First-principles data

Zn at the Σ17 (410)[001] symmetric tilt grain boundary in fcc Cu (substituting for Cu, 1.26 solute atoms per nm²) was studied in r2SCAN, where its minimum Zn-Cu distance equals 2.59 Å, its Bader charge of the Zn solute equals 0.34 e and its extra boundary-normal displacement of the grains compared with the clean boundary (positive = expansion) equals 0.03 Å.